Simulation summary

| crystal | space group | theory | result |
|---|---|---|---|
| tetragonal Mg2CoGa8 intermetallic | P4/mmm, tetragonal | r2SCAN | ε_2^inter(0.5 eV) 128; ε_2^inter(0.75 eV) 108; ε_2^inter(1 eV) 73; ε_2^inter(1.25 eV) 56; ε_2^inter(1.5 eV) 45; ε_2^inter(2 eV) 40 |
| orthorhombic calcium magnesium cobalt fluoride CaMgCo2F8 | Cmmm, orthorhombic | HSE06 | computed E_gap 5.14 eV |
| Y4ZnAl12 | Im-3m | r2SCAN | lightness (L*) 85; CIE 1976 a* coordinate -1; yellowness (b*) 0.00; CIELAB chroma 1 |
| rhombohedral InTl2SbBr6 | R3, rhombohedral | r²SCAN+rVV10 | magnitude of C_Q(Sb) 77.5 MHz; highest pure quadrupole resonance frequency of antimony 23.3 MHz |
| triclinic C24H20O10S2 | P-1, triclinic | r²SCAN+rVV10 | mean net atomic charge of C from Bader analysis 0.09 e; mean net atomic charge of H from Bader analysis 0.21 e; mean net atomic charge of O from Bader analysis -1.33 e; mean net atomic charge of S from Bader analysis 3.40 e |
| Ta2WCu | P4/mmm | r2SCAN | electronic density of states at the Fermi level N(E_F) 0.93 per eV per atom |
| YbZrSi2O7 | C2 | HSE06 | computed smallest valence-to-conduction band separation at the same k-point 1.99 eV; computed band gap with SOC 1.45 eV; computed smallest direct gap including spin–orbit coupling (SOC) 1.45 eV |
| monoclinic lanthanum cobalt indium carbide La2Co2In2C | C2/m, monoclinic | r2SCAN | worst-axis resistivity scaling figure of merit ρ_0 × λ 39.0 ×10⁻¹⁶ Ω m² |
| MgMn2AsO4 | C2/c | r²SCAN+U | Mg–O nearest-neighbor distance 2.06 Å; Mn–O nearest-neighbor distance 2.09 Å; As–O nearest-neighbor distance 2.13 Å |
| monoclinic titanium cobalt phosphide Ti2CoP | P2_1/m, monoclinic | r2SCAN | absorption cross section per unit volume of a small sphere in water from 400 to 700 nm 12 μm²/μm³; absorption cross section per unit volume of a small sphere in water from 700 to 1350 nm 5.0 μm²/μm³ |
| La3PtCu2In3 | P-62m | r2SCAN | Re(ε) at 633 nm 2.5; ε_2 at 633 nm 22 |
| orthorhombic Y3CuZn intermetallic | Cmcm, orthorhombic | r2SCAN | ΔE_f -0.22 eV per atom |
| VFe2Pt | P4/mmm | r2SCAN | atomic volume 13.1 A^3/atom |
| RaSr2F6 | I4/mmm | r2SCAN | energy separation ΔE to the next valence band 0.00 eV |
| hexagonal HfNi3 intermetallic | P6_3/mmc, hexagonal | r2SCAN | unscreened plasma frequency 2.46 eV; RMS Fermi velocity 3.01 ×10⁵ m/s; bulk resistivity × electron mean free path 33.8 ×10⁻¹⁶ Ω m²; minimum unscreened plasma frequency 2.17 eV; Drude plasma energy (maximum over directions) 2.95 eV; resistivity scaling figure of merit ρλ for the best axis 19.6 ×10⁻¹⁶ Ω m² |
| monoclinic calcium osmium bromide CaOsBr6 | C2/m, monoclinic | r²SCAN+rVV10 | ⟨V_Bader⟩(Ca) 13.9 Å³; ⟨V_Bader⟩(Os) 15.4 Å³; ⟨V_Bader⟩(Br) 37.4 Å³ |
| monoclinic La2RhAgZn intermetallic | P2_1/m, monoclinic | r2SCAN | La 5d projected DOS at the Fermi level (states/eV per La atom) 0.84; La 4f projected DOS at the Fermi level (states/eV per La atom) 0.083; Rh 4d projected DOS at the Fermi level (states/eV per Rh atom) 0.20; Ag 4d projected DOS at the Fermi level (states/eV per Ag atom) 0.035; Zn 3d projected DOS at the Fermi level (states/eV per Zn atom) 0.006 |
| monoclinic lanthanum yttrium bromide LaYBr6 | C2/m, monoclinic | r²SCAN+rVV10 shifted to the HSE06 gap | n_b(589 nm) 1.90; RI at 589 nm (21° from the c axis) 1.96; refractive index at 589 nm in a direction 37° from the a axis 1.96 |
| orthorhombic calcium plutonium telluride Ca2PuTe3 | Immm, orthorhombic | r²SCAN+rVV10 | mean net atomic charge of Ca from Bader analysis 1.45 e; mean net atomic charge of Pu from Bader analysis 1.39 e; mean net atomic charge of Te from Bader analysis -1.43 e |
| hexagonal AuIn intermetallic | P6_3/mmc, hexagonal | r2SCAN | Re(ε) at 633 nm -23; ε_2 at 633 nm 21 |
| cubic magnesium palladium copper silicide MgPdCuSi | F-43m, cubic | r2SCAN | ΔE_f -0.33 eV per atom |
| orthorhombic lithium lanthanum indium sulfide LiLa2InS5 | Cmc2_1, orthorhombic | r2SCAN | Li–S nearest-neighbor distance 2.33 Å; In–S nearest-neighbor distance 2.45 Å; La–S nearest-neighbor distance 2.94 Å |
| Sc2MgPd4Ga | P4/mmm | r2SCAN | lightness (L*) 70; CIE 1976 a* coordinate 4; yellowness (b*) 9; CIELAB chroma 10 |
| tetragonal calcium cobalt nickel germanide CaCoNiGe2 | I-4m2, tetragonal | r2SCAN | volume dependence of the magnetic moment, ∂ln m/∂ln V 1.41; bulk modulus B 94.0 GPa |